Simulation summary

Within PBEsol ΔSCF on r2SCAN geometries, an O atom (bonded to 1 Si at 1.71 Å and 2 Al at 2.00 Å; bonded to the added Si; 3.8 Å into the amorphous Al2O3 from the electrode's outer plane) at Si on Al's site (2.2 Å into the amorphous Al2O3 from the electrode's outer plane) in a stack of amorphous Al2O3 between TiN(001) electrodes with 5.2 more O per nm² (remark: atoms' shifts narrowly missed their lab check; one small model of the interface; the stack has a lower, rebuilt form; the shift's zero is unsure by a few tenths of an eV) is found to have an O 1s core-level shift relative to the mean binding energy 3 to 5.5 Å from the metal in defect-free amorphous Al2O3 of -0.07 eV, an initial-state part of the O 1s XPS chemical shift, measured from the mean line position 3–5.5 Å away from the metal in amorphous Al2O3 with the defect absent of 0.22 eV and an O 1s final-state shift relative to the mean line of defect-free amorphous Al2O3 between 3 and 5.5 Å from the metal of -0.29 eV.

Within r2SCAN, a Si dangling bond (backed by two O and one Si) with B in place of the Si near the interface of SiO2 on Si(001) (model 2) (0.9 Å into the amorphous SiO2 from interface 1) (remark: one site in one model; shallow levels aren't counted) is found to have a most stable charge state over the full Si bandgap of 0.00 e.

The band of the Si-C stretch of CH3 bonded to Si (mixed with the skeletal bend at Si bonded to C and three N; symmetric Si-N stretch of NH bonded to two Si; the higher in wavenumber of 2 such; one mode per cell) at the reacting site after the step N-H* + SiMe2(NMe2)2 → N-SiMe(NMe2)2* + CH4 on β-Si3N4(0001) with surface densities of 6.0 nm⁻² for NH2 and 6.0 nm⁻² for NH (1.5 nm² cell) was studied in PBEsol (remark: not checked against measurements; the product may have lower forms), where its surface-normal component of the infrared intensity per cell equals 0.6 km/mol.

Within r2SCAN on r2SCAN+rVV10 geometries, one He atom in amorphous Na2Si2O5 (at one cell's bottleneck, in a ring of 3 Na, 2 Si and 5 O atoms, centred 1.96 Å from the nearest atom of the undisturbed glass, closest contact He to Na 2.12 Å) (remark: not checked against measurements; a learned potential made the glass) is found to have an Ea for permeation (highest transition state on the easiest route through the glass vs. the free gas) of 0.45 eV and an activation energy for diffusion, from the most stable site to the top of the easiest path through the glass of 0.45 eV.

CH2OH_ad on the iridium (211) facet already bearing Cp ligands at a surface density of 1.6 nm⁻² (1.82 nm² cell) was studied in rev-vdW-DF2 (remark: this method missed its lab check on clean surfaces), where its formation energy relative to CH4(g), H2O(g) and H2(g) equals 0.39 eV.

the surface reaction SiH3Cl* → SiH2Cl* + H* over PtSi(011), Si-terminated, axes b < a < c, with a preadsorbed Pt density of 17.7 per nm² (1.58 nm² cell) was studied in harmonic transition-state theory on r2SCAN+rVV10//rev-vdW-DF2 (remark: the same calculation in rev-vdW-DF2 missed its lab check on clean surfaces' barriers; an adsorbed state may be short-lived; the path may rise further; only an estimate, as no saddle converged; further bonds break past the saddle), where its log10 of the reverse rate coefficient in s⁻¹ per surface site at 300 °C, for unit coverages of the reacting species equals 1.7.

Within ωB97M-V//ωB97X-D3(BJ), the reactant complex of the gas-phase insertion TiF4 + SiHCl → Ti(SiHClF)F3 (singlet) (remark: not checked against measurements) is found to have an enthalpy relative to the separated reactants at 298 K of -47.6 kJ mol⁻¹.

Within PBEsol, S diffusion along the Σ17 (410)[001] symmetric tilt grain boundary in fcc Cu (remark: the same calculation in r2SCAN missed its lab check) is found to have a ΔE_sub of S relative to the most stable S state there of 0.00 eV, a relative energy of the substitutional S–vacancy pair on Cu sites, referenced to the most stable S state there of 0.08 eV and an energy of interstitial or interstitialcy S above the most favourable S configuration there of 0.18 eV.

Within rev-vdW-DF2, the reaction SiCl3N(C(CH3)(NCH3))(CH3)* → Me-amd* + SiCl3* on Sc/Si-terminated ScSi(010) (axes c < a < b) (Me-amd: N,N'-dimethylacetamidinate) (remark: this method missed its lab check; only an estimate, as no saddle converged; a reactant or product has no intact minimum) is found to have an ETS relative to the gas-phase reactant of -1.59 eV.

Within rev-vdW-DF2, the AbbA CbA-stacked PtSSe/GaS heterobilayer with PtSSe on top (Se-Pt-S from the bottom) (sites lettered from the bottom, anions in capitals, strained to a common lattice) (remark: not checked against measurements) is found to have an E_VBM − E_vac (top side) of -6.542 eV and an E_CBM − E_vac (top side) of -5.023 eV.

Within RPBE on rescaled r2SCAN geometries, He trapped at a vacancy of Al in Ti2AlC (P63/mmc) (He next to 3 Ti, including the vacancy's formation, He taken from He gas, removed Al referred to the pure element) (remark: not checked against measurements) is found to have an E_sol (no ZPE) of 3.57 eV and a solution energy including r2SCAN zero-point energy of 3.62 eV.

a bilayer of GaSe-type GaInSe2 (Se-In-Ga-Se from the bottom) on GaSe-type GaInSe2 (Se-Ga-In-Se from the bottom) midway between AbbA BaaB and AbbA CbbC stacking (sites lettered from the bottom, anions in capitals) was studied in r2SCAN+rVV10 (remark: not checked against measurements), where its total energy relative to AbbA BaaB stacking equals 16.19 meV per unit cell and its d_int (distance between the layers' facing atomic planes) equals 3.315 angstrom.

Within rev-vdW-DF2, the reaction SiH(CH3)3* → SiH(CH3)2* + CH3* on Pt(111) (remark: not checked against measurements) is found to have a surface reaction energy ΔE, each adsorbate in its own cell of -1.01 eV.

A N vacancy neighboring a P-on-N substitution in wurtzite gallium mononitride (net spin 1 μB at charge +2 and 0 μB at charge +1) was studied in HISS (remark: one charge is never the lowest (negative U)), where its ΔQ in the one-dimensional configuration coordinate diagram (+2/+1) equals 3.43 amu^½ Å and its largest shift in atomic position between the relaxed +2 and +1 charge states equals 0.25 angstrom.

Within ωB97X-D3(BJ), the product complex of the gas-phase ligand exchange Sc(Me-amd)Cp2 + SiH2Cl2 → ScCp2Cl + SiH2ClN(C(CH3)(NCH3))(CH3) (singlet; Me-amd: N,N'-dimethylacetamidinate) is found to have a silicon–nitrogen distance for the bond that the reaction forms of 1.76 angstrom and a Si–N Mayer BO (bond made in the reaction) of 1.00.

Within RPBE//r2SCAN+rVV10, the reaction O-Ni(acac)* + H2O → O-Ni(OH)* + Hacac (co-reactant's ligand exchange; following O-H* + Ni(acac)2 → O-Ni(acac)* + Hacac; the grafted Ni is bonded to one O and one OH of the surface) on α-cristobalite SiO2(101) with 4.9 single silanols per nm² (1.63 nm² cell) (remark: r2SCAN+rVV10 missed its lab check on barriers; the saddle may be that of another motion) is found to have an activation energy from the adsorbed state of 1.72 eV, an apparent barrier referenced to separated reactants of 1.49 eV and an overall energy barrier including desorption (largest rise from any state to a later one) of 1.72 eV.

Within rev-vdW-DF2//r2SCAN+rVV10, the reaction Al* + GeCl4(g) → [1 Ge in Al's place, with 1 Cl adsorbed]* + AlCl3(g) at a top Al atom (originally bonded to 3 O) on clean (0001) facet of α-Al2O3 (1.37 nm² cell) (remark: not checked against measurements) is found to have a reaction energy for the conversion step of -0.24 eV.

The band of the C-O stretch of O bonded to C and two Mo (the lower in wavenumber of 2 such; one mode per cell) at the reacting site after the step CoCp(CO)2 → Co(C5H5)(CO)* + CO* on bare Mo(110) surface (1.1 nm² cell) was studied in r2SCAN+rVV10 (remark: not checked against measurements; the product may have lower forms), where its surface-normal component of the infrared intensity per cell equals 3.3 km/mol.

Within RPBE, Ge diffusion along the coincident-site Rh(111)/Al2O3(0001) heterointerface (Al-terminated α-Al2O3) (matched at 3:1 surface cells, rotated by 30°, Al2O3 strained by -2.2% and -2.2%) (remark: the same calculation in r2SCAN missed its lab check; an idealized interface; the cell's two interfaces act on each other across the thin layer) is found to have a ΔE_sub of Ge relative to the most stable Ge state there of 0.00 eV and a relative energy of the substitutional Ge–vacancy pair on Rh sites, referenced to the most stable Ge state there of 0.63 eV.

Within HSE06-D3(BJ)//r2SCAN+rVV10, the reaction I* + H* → HI(g) (recombinative desorption) at the two atoms of one dimer (Ge-I and Ge-H) on otherwise Cl-terminated Si(001)-(2×1) (2.36 nm² cell) (remark: not checked against measurements) is found to have a ΔE_rxn (to separated products) of 2.49 eV, a ΔEr to the adsorbed state, before desorption of 1.59 eV and an energy change on desorption of the product molecule (adsorbed → gas) of 0.89 eV.

A Zn atom (bonded to 4 O; 3.31 Å from the defect) at interstitial H (charge -1; as H on metal; nearest metals Zn at 1.6 Å, In at 1.8 Å, Zn at 2.3 Å, Zn at 3.3 Å and In at 3.4 Å) in a-InZnO (In:Zn = 1:2) was studied in r2SCAN (remark: not checked against measurements; a learned potential made the glass; usually not the lowest form at this charge; without the cell's charged background, about 0.2 eV higher per unit of positive charge; with the core hole its sign may differ), where its Zn 1s binding energy shift without final-state effects, relative to the Zn average in the defect-free film equals -0.40 eV and its Zn 1s binding energy shift in the initial-state approximation, relative to the same atom without the defect equals 0.04 eV.

Within HISS, interstitial O near the HfO2/Ge(001) interface (5.9 Å into the amorphous HfO2 from interface 1, the upper (001) face of Ge against HfO2, bonded to 3 Hf + 1 O at charge 0, bonded to 3 Hf at charge -2, Fermi level at the VBM of Ge, against O2 molecules) (remark: one site in one model; includes a wider rearrangement of the stack; the defect moves or rebonds away from this site; its depth differs with its charge; not checked against measurements) is found to have a defect formation energy in charge state -2 of 1.00 eV.

Within r2SCAN+rVV10, a shorted capacitor of polar (Pca21) Hf0.5Zr0.5O2 (001) between HfN(001) electrodes (8 cation planes thick, ordered alloy, rock-salt HfN strained to fit the film, abrupt single-domain model, polarization counted from cubic fluorite, planes counted from the interface that the polarization points away from) (remark: not checked against measurements; the film became distorted at an interface) is found to have a DOS at the Fermi level in cation layer 1 of 0.031 per eV per cation, a DOS at the Fermi level in cation layer 2 of 0.0015 per eV per cation, a DOS at the Fermi level in cation layer 3 of 0.00011 per eV per cation, a DOS at the Fermi level in cation layer 4 of 1.5e-05 per eV per cation, a DOS at the Fermi level in cation layer 5 of 7.6e-05 per eV per cation and a DOS at the Fermi level in cation layer 6 of 0.0012 per eV per cation.

An O atom (of a hydroxyl; neighbours Ga at 1.94 Å (which has 5 O), In at 2.32 Å (6 O), In at 2.59 Å (5 O); H at 0.970 Å; 0.97 Å from the defect) at interstitial H (charge -1; as a hydroxyl; nearest metals Ga at 2.3 Å, Ga at 2.6 Å, In at 2.6 Å, In at 2.9 Å and Ga at 3.1 Å) in a-InGaO (In:Ga = 1:1) was studied in r2SCAN (remark: not checked against measurements; a learned potential made the glass; metals trap two of the electrons, and in HSE06 such forms are almost never as stable as charge +1; includes a lasting rearrangement of the glass; without the cell's charged background, about 0.2 eV higher per unit of positive charge; with the core hole its sign may differ), where its O 1s binding energy shift without final-state effects, relative to the O average in the defect-free film equals 1.14 eV and its O 1s binding energy shift in the initial-state approximation, relative to the same atom without the defect equals 1.50 eV.